Computed values

Cs₂NbI₆ [Fm3̄m] was studied in vdW-DF3-opt1, where its density of states within about 0.4 eV of the Fermi level equals 0.734 states/eV per atom.

Al on the Fe site (site 2 of 3) in Fe₅Pt₄Ni₇ [Pmmm] (Al doping level: 20%) was studied in AM05, where its density of states within about 0.4 eV of the Fermi level equals 0.912 states/eV per atom, its spin polarisation near the Fermi level equals -52.08 %, its net spin moment of the cell equals 17.39 μB and its largest spin moment on one atom equals 3.031 μB.

Se on the P site (4-fold site) in BaYMn₄P₄ [P4/mmm] (1 out of 16) was studied in r2SCAN+rVV10, where its density of states within about 0.4 eV of the Fermi level equals 0.454 states/eV per atom, its spin polarisation near the Fermi level equals 10.30 %, its net spin moment of the cell equals 34.73 μB and its largest spin moment on one atom equals 2.527 μB.

Within r2SCAN+rVV10, the neutral Sc vacancy in ScPt₂Ag [I4/mmm] (supercell size: 32 atoms) is found to have a density of states within about 0.4 eV of the Fermi level of 0.340 states/eV per atom.

Within GGA-PBEsol, a neutral Mo-on-Al antisite (site 2 of 4) in WMoCuAl9 [P312] (36-atom cell) is found to have a density of states within about 0.4 eV of the Fermi level of 0.415 states/eV per atom.

Ti substituting for Y (site 3 of 3) in MgY2Zn3 [P-3m1] (1 in 12) was studied in HSE, where its density of states within about 0.4 eV of the Fermi level equals 0.423 states/eV per atom.

Within vdW-DF2, In substituting for Zn in SrPtZn [P63/mmc] (1 in 8) (remark: doubtful) is found to have a density of states within about 0.4 eV of the Fermi level of 0.370 states/eV per atom.

ordered Mn₃Si₀.₇₅Ge₀.₂₅ [Pm3̄m] was studied in AM05 (remark: doubtful), where its density of states within about 0.4 eV of the Fermi level equals 0.954 states/eV per atom, its spin polarisation near the Fermi level equals 66.99 % and its largest spin moment on one atom equals 2.339 μB.

Ag on the Ni site (site 3 of 3) in Ca₂IrNi₄Sb₃ [C222] (1 out of 12) was studied in HSE, where its density of states within about 0.4 eV of the Fermi level equals 0.537 states/eV per atom.

Ti₄SbN₂S [P6̄m2] was studied in DFT-LDA, where its density of states within about 0.4 eV of the Fermi level equals 0.494 states/eV per atom.

Within r²SCAN, Au on the Pd site in Ta₃Pd₂ [I4/mmm] (Au doping level: 5.56%) is found to have a density of states within about 0.4 eV of the Fermi level of 0.675 states/eV per atom.

A neutral He interstitial in RuCoPbO₆ [P312] (supercell size: 27 atoms) was studied in optB88-vdW, where its density of states within about 0.4 eV of the Fermi level equals 0.516 states/eV per atom, its spin polarisation near the Fermi level equals 14.45 %, its net spin moment of the cell equals 3.072 μB and its largest spin moment on one atom equals 0.663 μB.

Pt₈PdAl₂ [P1̄] was studied in HSE, where its density of states within about 0.4 eV of the Fermi level equals 0.503 states/eV per atom.

The neutral La vacancy (site 4 of 5) in La₁₄InSn [P4/mmm] (supercell size: 32 atoms) was studied in r²SCAN, where its density of states within about 0.4 eV of the Fermi level equals 1.375 states/eV per atom.

Within GGA-PBEsol, neutral antisite Si on the Mn sublattice (6-fold site) in YMn₄Si₂ [Cmmm] (supercell size: 28 atoms) is found to have a density of states within about 0.4 eV of the Fermi level of 0.756 states/eV per atom, a spin polarisation near the Fermi level of -1.48 %, a net spin moment of the cell of 2.168 μB and a largest spin moment on one atom of 0.664 μB.

Within HISS, ordered LaCoGe₀.₅Si₀.₅ [P4mm] is found to have a density of states within about 0.4 eV of the Fermi level of 0.407 states/eV per atom, a spin polarisation near the Fermi level of 1.11 % and a largest spin moment on one atom of 1.806 μB.

Within r²SCAN, Pd substituting for Hf in Hf2Si [I4/mcm] (1 in 16) is found to have a density of states within about 0.4 eV of the Fermi level of 0.526 states/eV per atom.

Within GGA-PBEsol, Lu substituting for Y in YPtSi [Pnma] (1 in 8) is found to have a density of states within about 0.4 eV of the Fermi level of 0.406 states/eV per atom.

Within r²SCAN, neutral antisite vanadium on the Pd sublattice (site 1 of 4) in Hf₂VPd₉ [P4/mmm] (supercell size: 24 atoms) is found to have a density of states within about 0.4 eV of the Fermi level of 0.409 states/eV per atom, a spin polarisation near the Fermi level of 41.29 % and a largest spin moment on one atom of 2.378 μB.

Within GGA-PBEsol, the neutral Pt vacancy in Ir₃Pt [P4/mmm] (supercell size: 48 atoms) is found to have a density of states within about 0.4 eV of the Fermi level of 1.047 states/eV per atom.

Within GGA-PBEsol, Zr on the W site in CrB-type WB (1 out of 14) is found to have a density of states within about 0.4 eV of the Fermi level of 0.367 states/eV per atom.

Within r2SCAN+SOC, the neutral Ag vacancy in Sc₄Ag₂ZnAl [R3̄m] (supercell size: 32 atoms) is found to have a density of states within about 0.4 eV of the Fermi level of 0.801 states/eV per atom.

Sr₅Pd₂Sn [Fmmm] was studied in rev-vdW-DF2, where its density of states within about 0.4 eV of the Fermi level equals 0.554 states/eV per atom.

HfPdSi [P2₁/m] was studied in mBEEF, where its density of states within about 0.4 eV of the Fermi level equals 0.291 states/eV per atom.